First-principles data

Calculations on WCl5 adsorbed on a-Si3N4 with 4.3 NH2/nm² and 4.3 NH/nm² (1.16 nm² surface unit cell) with r²SCAN+rVV10 (remark: includes a surface proton's move; one patch of a glass that a learned potential made; the slab has a lower form) yield a minimum W(molecule)–N(surface) distance of 1.96 angstrom, a minimum Cl(molecule)–H(surface) distance of 2.11 angstrom, an adsorption-induced elongation of the molecule's longest-stretched W-Cl bond of 8 % and a total Bader charge of the adsorbed molecule of -0.48 e.

With transition-state theory on ωB97M-V//PBE0-D3(BJ), we obtain for the gas-phase reaction B(OtBu)3 + H2S → B(OtBu)2(SH) + tBuOH (remark: not checked against measurements; the barrier from the reactants' complex may be much higher) a decadic logarithm of the rate per molecule (s⁻¹) at T = 200 °C with 100 Pa of the co-reactant of -11.1, a decadic logarithm of the rate per molecule (s⁻¹) at T = 300 °C with 100 Pa of the co-reactant of -8.8 and a decadic logarithm of the rate per molecule (s⁻¹) at T = 400 °C with 100 Pa of the co-reactant of -7.1.

Calculations on one W atom on free-standing monolayer 1H-MoSe2 with O in place of one Se of the upper face (where it lands from below) with r²SCAN+rVV10 (remark: this method missed its lab check) yield a height above the mid-plane of the sheet of -3.16 angstrom.

Calculations on amorphous Cu50Ta50 with one added Na atom (relaxed from the largest voids, site-averaged) with r²SCAN (remark: not checked against measurements; a learned potential made the glass) yield a heat of solution relative to bulk Na of 2.41 eV.

With RPBE, we obtain for V_Ru-mediated Zr_Ru diffusion in Ru (path: the lowest for long-range travel) (remark: a rival form or path lies close; the same calculation in PBEsol missed its lab check) a migration volume (positive if pressure raises the barrier) of 3.1 Å^3, a strain derivative of the migration barrier for biaxial strain in the (001) plane (tensile positive) of -66 meV/%, a min. dE_m/dε over orientations (uniaxial stress ∥ [100], tensile ε > 0) of -67 meV/% and a maximum strain derivative of the migration barrier over orientations, uniaxial stress along [100] (tensile strain positive) of 29 meV/%.

Calculations on MoAl5 (R-3c, rhombohedral) (at the r2SCAN equilibrium geometry) with HSE06 + Boltzmann transport with a constant mean free path (remark: the same calculation in r2SCAN missed its lab check) yield an ordinary Hall coefficient for B ∥ a and ω_cτ ≪ 1 at 295 K (R_H < 0 for electrons) of -4.25 ×10⁻¹⁰ m³/C, a low-field ordinary Hall coefficient R_H at 295 K for B ∥ c of -3.97 ×10⁻¹⁰ m³/C and a direction-averaged ordinary low-field Hall coefficient R_H at 295 K (negative for electrons) of -4.16 ×10⁻¹⁰ m³/C.

Calculations on CaNiN (P42/mmc) with PBEsol (remark: not checked against measurements) yield an electron-phonon coupling parameter of 0.0715, a transport electron-phonon coupling constant λ_tr along a of 0.0707, a transport electron-phonon coupling constant λ_tr along c of 0.101 and a logarithmic mean phonon energy, ω_log of 31.5 meV.

Calculations on the gas-phase dissociative electron attachment e⁻ + SiF2(NEt2) → SiF2⁻ + NEt2 with r²SCAN-D4//ωB97X-D3(BJ) (remark: not checked against measurements) yield a thermochemical threshold at 0 K of 1.63 eV.

Calculations on AlH2Cl_ads → AlHCl_ads + H_ads on aluminum-terminated Al3Ti(110) with r²SCAN+rVV10//rev-vdW-DF2 (remark: the same calculation in rev-vdW-DF2 missed its lab check) yield a reaction barrier measured from the adsorbed reactant of 0.43 eV and an E_TS relative to the gas-phase reactant of -1.71 eV.

Calculations on the gas-phase dissociative ionization e⁻ + IrCp(PMe3) → Ir(PMe3)⁺ + Cp + 2 e⁻ with PBE0-D3(BJ)//ωB97X-D3(BJ) (remark: not checked against measurements) yield a thermochemical threshold at 0 K of 9.71 eV.

Calculations on the reaction HF(g) → HF(surface, split or whole) on clean (110) surface of GaAs following HF adsorption to a coverage of 8.9 molecules/nm² (surface unit cell of 1.35 nm²) with HSE06//r²SCAN+rVV10 (remark: r2SCAN+rVV10 missed its lab check on metals) yield a mean differential reaction energy over the range from zero to this coverage of -0.63 eV and a mean reaction energy between 6.7 nm⁻² and this coverage of -0.41 eV.

Calculations on wurtzite-type Al0.75Sc0.25N containing Hf at 6.25% of cation sites and charge-balancing cation vacancies at 2.08% of cation sites ((0001) film, -3% biaxial strain, one Al32Sc12Hf3N48 SQS) with r²SCAN+rVV10 yield an ECN of N of 3.7 and an average bond length of N of 1.918 angstrom.

With rev-vdW-DF2, we obtain for CH2OH(a) → CHOH(a) + H(a) on the Si-terminated (112) face of the tetragonal polymorph of MoSi2 (remark: this method missed its lab check; the barrier may be too low, as DFT didn't follow the whole path) a reaction barrier measured from the adsorbed reactant of 1.42 eV.

Calculations on the N-for-O substitution in amorphous In-Ga oxide with 1 In to every 1 Ga (E_F = E_C, referenced to ½N2 and ½O2, O site with neighbors Ga (1.89 Å), Ga (1.92 Å), In (2.16 Å) and Ga (2.20 Å) in the pristine host) with HSE06 (remark: a learned potential made the glass; not checked against measurements, and a related check on crystals missed; one site in one model) yield a formation energy in charge state -1 of 3.87 eV.

Calculations on a C atom (bonded to H, O and 2 C) of intact adsorbed AlMe2(OiPr) on amorphous SiO2 with 4.1 OH per nm² (coverage 0.69 per nm²) with HSE06 ΔSCF on r²SCAN+rVV10 geometries (remark: its lab check passed, but had no case like this; one small patch, and a learned potential made the glass; the surface is metastable, as it has a lower form; at best metastable, as a reacted form is lower) yield a C 1s core-electron binding energy (CEBE) from the adsorbate-free substrate's vacuum level on a scale anchored to one measured line of 292.84 eV.

Calculations on the N-N pair (N_O–N_O) in ZnGaInO4 (P2/m, monoclinic) (Ga and Zn ordered in rows, charge +3, spin 1/2, on the O site with 2 Ga and 2 Zn at a mean 1.99 Å and the O site with 1 Ga and 3 In at a mean 2.15 Å, about Cs symmetry) with PBEsol on HSE06 geometries yield a total spin population on the Ga atoms of 0.05 electrons, a total spin population on the In atoms of 0.04 electrons, a total spin population on the N atoms of 0.72 electrons, a total spin population on the O atoms of 0.13 electrons and a total spin population on the Zn atoms of 0.05 electrons.